Cs2CrVBr6 (I4/mmm) was studied in r2SCAN+U+rVV10, where its formation energy equals -1.48 eV per atom.
Within r2SCAN+D4, BiSbSe2S (P3m1) is found to have a density of 6.23 g/cm³.